Computed values

Task: estimate the optB88-vdW//rev-vdW-DF2 result for the formation of HCOO* and H* from HCOOH* on the Ru(10-15) slab with EtCp preadsorbed at a surface density of 1.8 nm⁻² (1.69 nm² of surface per periodic cell) (remark: not checked against measurements; an adsorbed state may be short-lived).
Answer: reaction energy with each species adsorbed separately -1.37 eV

Q: What does r2SCAN on r2SCAN+rVV10 geometries give for a surface O atom (bonded to H and 2 La, and to Zr of the adsorbate; level with the adsorbate-free surface's top heavy atom) beside the adsorbed product of the step O-H* + O-Zr(NEtMe)3* → (O)2Zr(NEtMe)2* + HNEtMe (earlier: Zr(NEtMe)4 binds at O-H and loses NEtMe as HNEtMe) on hydroxylated (0001) slab of hexagonal La2O3 (OH coverage: 10.0 nm⁻²) (surface concentration Γ = 0.83 nm⁻²) (remark: one of several forms of this termination; the surface is metastable, as it has a lower form; the product may have lower forms)?
A: The ground-state partial charge on O from Bader analysis is -1.35 e.

Q: What does LAK with a full core hole on r2SCAN geometries give for an O atom (neighbours Ga at 1.90 Å (which has 4 O), Ga at 1.93 Å (4 O), Ga at 1.94 Å (5 O)) in amorphous In-Ga-Zn oxide (In:Ga:Zn = 1:4:1) (defect-free, quenched sample 7, 1 eV broadening, energy scale calibrated to ZnO's measured peak) (remark: such values missed their lab check; a learned potential made the glass)?
A: The rising-edge energy at 0.25 Mb in the O K-edge absorption spectrum is 532.71 eV, the centre of gravity of the oxygen K-edge X-ray absorption spectrum over 528–548 eV is 538.76 eV, the O K-edge XAS peak position (1st of 3 peaks) is 534.9 eV, the O K-edge XAS peak position (peak 2 of 3) is 536.5 eV and the position of the 3rd of 3 oxygen K-edge X-ray absorption peaks is 540.7 eV.

Q: What does DFT (r2SCAN) give for tetragonal (P42/nmc) Hf0.5Zr0.5O2 with C on 1.56% of the anion sites and compensating vacancies on 1.56% of the O sites (stress-free, one quasi-random Hf16Zr16CO62 cell) (remark: not checked against measurements)?
A: The shortest axis of the pseudocubic unit cell is 5.093 Å, the middle pseudocubic lattice parameter is 5.093 Å and the long-axis lattice parameter of the pseudocubic cell is 5.193 Å.

Q: What does rev-vdW-DF2 give for an ordered monolayer of the carboxylic acid C7HF5O2 (R-COOH → RCOO* + H*, R = pentafluorophenyl, H* on a surface anion) on bare AlN(10-10) (3.24 molecules per nm², 2 per cell) (remark: this kind of calculation missed its lab check; such tilts were far too large)?
A: The mean tilt angle θ of the tails relative to the surface normal is 34.5 deg.

Q: What does ωB97M(2) with measured sublimation enthalpies give for the reaction WCl5(g) + 5/4 Si2H6(g) → W(s) + 5/2 SiCl2(g) + 15/4 H2(g) (remark: the same calculation in ωB97M-V missed its lab check)?
A: The enthalpy of reaction at 298 K is -0.09 eV.

Task: estimate the DFT (r2SCAN) result for Hf_Si–F_i in α-quartz SiO2 (P3221) (total magnetization (μB): 0 for q = +1, 1 for q = 0, metastable minimum for q = 0) (remark: it has rearranged away from the named sites; the same atoms are lower as another defect; one charge would lose its carrier to a band; from an extrapolated curve; such values missed their lab check).
Answer: structural relaxation energy of the q = +1 state from the atomic positions of the q = 0 state 1.59 eV and structural relaxation energy of the q = 0 state from the atomic positions of the q = +1 state 6.46 eV

Task: estimate the DFT (r2SCAN) result for a Zn atom (bonded to 4 O; 3.32 Å from the defect) at interstitial H (charge +1; as a hydroxyl; nearest metals Ga at 2.3 Å, Zn at 2.6 Å, Zn at 2.6 Å, Ga at 3.0 Å and Zn at 3.3 Å) in amorphous gallium zinc oxide with an atomic Ga:Zn ratio of 2:1 (remark: not checked against measurements; a learned potential made the glass; without the cell's charged background, about 0.2 eV higher per unit of positive charge; with the core hole its sign may differ).
Answer: initial-state Zn 1s core-level binding energy shift relative to the Zn average in the defect-free film -0.32 eV and change in the atom's initial-state Zn 1s binding energy on introducing the defect -0.08 eV